First-principles data

The etch step (*O)3ZrF + HF(g) → (*O)2ZrF2···*OH (HF adding across the Zr-O back bond; Zr in place of the reacting Si atom) on α-cristobalite SiO<sub>2</sub>(101) surface with 4.9 single silanols/nm² (simulation box with 1.63 nm² in-plane area) was studied in HSE06-D3(BJ)//r2SCAN+rVV10 with a ωB97M-V cluster correction (remark: r2SCAN+rVV10 missed its lab check on barriers; a lower path may exist), where its transition state energy E<sub>TS</sub> referenced to the free reactants equals -0.38 eV and its activation energy of the reverse reaction equals 0.48 eV. The reaction O-H* + MoCl5 → O-MoCl4* + HCl at a full inhibitor layer of pyrrole (bound by pyrrole + OH* → C4H4N* + H2O; 2.7 per nm²), less one molecule per cell, on amorphous Al<sub>2</sub>O<sub>3</sub> with 7.2 OH/nm² (1.11 nm² of surface per supercell) was studied in rev-vdW-DF2//r2SCAN+rVV10 (remark: not checked against measurements; an unconfirmed saddle; one patch of a glass that a learned potential made; the slab has a lower form), where its ΔE<sub>TS</sub> (vs. separated reactants) equals -0.58 eV, its E<sub>a</sub> from the adsorbed state equals 0.90 eV and its change in transition-state energy due to the inhibitor (inhibited − uninhibited, most favorable site on each) equals 0.44 eV. Within r2SCAN on r2SCAN+rVV10 geometries, the reaction Si-H + CH3OH → Si-OCH3 + H2 of one molecule with one Si-H bond in hydrogenated amorphous silicon nitride (SiN:H) with 20% H (modelled as Si44N62H26) (at one 1.47 Å bond picked as typical, with the attacked Si bonded to H at 1.47, N at 1.70, N at 1.73 and N at 1.78 Å, and the leaving H to 1 Si) (remark: barely checked against measurements; the glass is a bond-switching model; probably about 0.2 eV too low, to judge by coupled cluster on molecules) is found to have an energy of the activated complex relative to the free gas and the bare glass of 2.45 eV and a ΔE‡ relative to the molecule's lowest minimum beside the bond of 1.56 eV. Within rev-vdW-DF2 on r2SCAN+rVV10 geometries, the reaction Si-CH3 + HCl → Si-Cl + CH4 of one molecule with one Si-CH3 bond in OSG (SiCOH) with one methyl group per Si atom (modeled as Si<sub>22</sub>C<sub>22</sub>O<sub>33</sub>H<sub>66</sub>) (lowest located in a site search for this bond type) (remark: barely checked against measurements; the glass is a bond-switching model; probably about 0.2 eV too low, to judge by coupled cluster on molecules) is found to have an energy of the activated complex relative to the free gas and the bare glass of 1.15 eV. The reaction TaCl5 → TaCl4* + Cl* at a full inhibitor layer of (dimethylamino)trimethylsilane (bound by SiMe3(NMe2) → SiC5H14N* + ½ H2; 2.0 per nm²) on bare W(110) surface (1.48 nm² of surface per supercell) was studied in optB88-vdW//r2SCAN+rVV10 (remark: not checked against measurements; the inhibitors move aside, over an unknown barrier; the top may be a constrained point on the way into the layer), where its ΔE<sub>TS</sub> (vs. separated reactants) equals -0.57 eV. Within PBE0-D3(BJ) on r2SCAN+rVV10 geometries, the reaction Si-O + HF → Si-F + H-O of one molecule with one Si-O bond in amorphous Zn2SiO4 (mean over 2 typical bonds) (remark: barely checked against measurements; a learned potential made the glass; probably about 0.2 eV too low, to judge by coupled cluster on molecules; the search is unsure in glasses with a metal; many such bonds gave no path; the molecule may have easier ways to react; at some sites a higher saddle may lie on the way) is found to have an energy of the activated complex relative to the free gas and the bare glass of 1.24 eV. Within optB88-vdW//r2SCAN+rVV10, the reaction MoO2Br2 → MoO2Br* + Br* at a full inhibitor layer of acetylacetone (enol) (bound by Hacac → C5H7O2* + ½ H2; 3.4 per nm²), less one molecule per cell, on clean TiN(100) (1.78 nm² of surface per supercell) (remark: not checked against measurements; from a constrained structure, not a true saddle; the top may be a constrained point on the way into the layer) is found to have a ΔE<sub>TS</sub> (vs. separated reactants) of -0.91 eV and a change in transition-state energy due to the inhibitor (inhibited − uninhibited, most favorable site on each) of 2.80 eV. Within rev-vdW-DF2//r2SCAN+rVV10, the reaction O-[C4H12NSi]* + Hf(NMe2)4 → O-Hf(NMe2)3* + [C4H12NSi]NMe2 (Hf(NMe2)4 = tetrakis(dimethylamido)hafnium) at a full inhibitor layer of bis(dimethylamino)dimethylsilane (bound by SiMe2(NMe2)2 + H* → SiC4H12N* + C2H7N; 2.0 per nm²) on β-phase Si<sub>3</sub>N<sub>4</sub>(0001) covered by 6.0 OH and 6.0 NH per nm² (1.50 nm² of surface per supercell) (remark: not checked against measurements; from a constrained structure, not a true saddle; the slab has a lower form) is found to have a ΔE<sub>TS</sub> (vs. separated reactants) of 3.29 eV and an E<sub>a</sub> from the adsorbed state of 3.83 eV. The reaction Ge-O + H2 → Ge-H + H-O of one molecule with one Ge-O bond in GeO<sub>2</sub> glass (breaking one 1.77 Å bond, chosen for its low saddle-point energy, between an attacked Ge with 4 O ligands and a leaving O linking 2 Ge at an angle of 116°) was studied in rev-vdW-DF2 on r2SCAN+rVV10 geometries (remark: barely checked against measurements; a learned potential made the glass; probably about 0.2 eV too low, to judge by coupled cluster on molecules; reducing the cations instead may be far more favourable), where its energy of the activated complex relative to the free gas and the bare glass equals 1.26 eV and its ΔE‡ relative to the molecule's lowest minimum beside the bond equals 1.36 eV. The reaction Ru(tmm)(CO)3 → Ru(tmm)(CO)2* + CO* (Ru(tmm)(CO)3 = tricarbonyl(trimethylenemethane)ruthenium) at a full inhibitor layer of butanal (bound by butanal → C4H7O* + ½ H2; 3.8 per nm²), less one molecule per cell, on bare Ru(0001) surface (1.57 nm² of surface per supercell) was studied in optB88-vdW//r2SCAN+rVV10 (remark: not checked against measurements; the inhibitors move aside, over an unknown barrier; the top may be a constrained point on the way into the layer), where its ΔE<sub>TS</sub> (vs. separated reactants) equals -0.03 eV and its change in transition-state energy due to the inhibitor (inhibited − uninhibited, most favorable site on each) equals 3.12 eV. The reaction Hf(NMe2)4 → Hf(NMe2)3* + NMe2* (Hf(NMe2)4 = tetrakis(dimethylamido)hafnium) at a full inhibitor layer of butanal (bound by butanal → C4H7O* + ½ H2; 5.9 per nm²), less one molecule per cell, on bare Mo(110) (1.54 nm² cell) was studied in optB88-vdW//r2SCAN+rVV10 (remark: not checked against measurements; from a constrained structure, not a true saddle), where its ΔE<sub>TS</sub> (vs. separated reactants) equals 4.22 eV, its E<sub>a</sub> from the adsorbed state equals 5.16 eV and its change in transition-state energy due to the inhibitor (inhibited − uninhibited, most favorable site on each) equals 6.98 eV. Within rev-vdW-DF2 on r2SCAN+rVV10 geometries, the reaction Si-C + H2 → Si-H + H-C of one molecule with one Si-C bond in Si<sub>32</sub>C<sub>16</sub>O<sub>48</sub>H<sub>32</sub> supercell representing OSG (SiCOH) with one CH<sub>2</sub> bridge per three oxygen bridges (single typical site: bond length 1.86 Å, Si under attack with 2 O and 2 C neighbors, departing C with 2 H and 2 Si neighbors and angles to the bond of 107°, 110° and 115°) (remark: barely checked against measurements; the glass is a bond-switching model; other bonds change too; probably about 0.2 eV too low, to judge by coupled cluster on molecules) is found to have an energy of the activated complex relative to the free gas and the bare glass of 2.92 eV and a ΔE‡ relative to the molecule's lowest minimum beside the bond of 2.94 eV. Within rev-vdW-DF2//r2SCAN+rVV10, the reaction [C5H7O2]* + Hf(NMe2)4 → NMe2* + [C5H7O2]Hf(NMe2)3* (Hf(NMe2)4 = tetrakis(dimethylamido)hafnium) at a full inhibitor layer of acetylacetone (enol) (bound by Hacac + OH* → C5H7O2* + H2O; 2.0 per nm²), less one molecule per cell, on amorphous TiO<sub>2</sub> with 4.1 OH/nm² (1.46 nm² of surface per supercell) (remark: not checked against measurements; from a constrained structure, not a true saddle; one patch of a glass that a learned potential made) is found to have a ΔE<sub>TS</sub> (vs. separated reactants) of -0.02 eV and an E<sub>a</sub> from the adsorbed state of 1.46 eV. The reaction Hf(NMe2)4 → HfC8H24N4(H)* (in which the surface's O-H bond parts, with what it took from the surface in brackets; Hf(NMe2)4 = tetrakis(dimethylamido)hafnium) at a full inhibitor layer of pivalic acid (bound by tBuCOOH + OH* → C5H9O2* + H2O; 3.3 per nm²), less one molecule per cell, on amorphous HfO<sub>2</sub> with 6.7 OH/nm² (1.19 nm² of surface per supercell) was studied in optB88-vdW//r2SCAN+rVV10 (remark: not checked against measurements; an unconfirmed saddle; one patch of a glass that a learned potential made), where its ΔE<sub>TS</sub> (vs. separated reactants) equals -0.61 eV, its E<sub>a</sub> from the adsorbed state equals 0.75 eV and its change in transition-state energy due to the inhibitor (inhibited − uninhibited, most favorable site on each) equals 1.67 eV. The reaction S-S + HF → S-F + H-S of one molecule with one S-S bond in GeS<sub>2</sub> glass (at one 2.02 Å bond picked for a low product and as typical, with the attacked S bonded to 1 S and 1 Ge, and the leaving S to 1 S and 1 Ge at an angle of 105° to the bond) was studied in r2SCAN+rVV10 (remark: barely checked against measurements; a learned potential made the glass; probably about 0.2 eV too low, to judge by coupled cluster on molecules), where its energy of the activated complex relative to the free gas and the bare glass equals 2.33 eV and its ΔE‡ relative to the molecule's lowest minimum beside the bond equals 2.70 eV.